First-principles data

Ba2Cu2CrF12 (1-10) (#2), top layer F, then F, F and Cu
functional: r²SCAN
surface energy per unit area: 0.40 J m-2

Ca5MgZn2 (001) (#140), top layer 2 Ca, then CaZn2
functional: r²SCAN
vacuum work function: 2.74 eV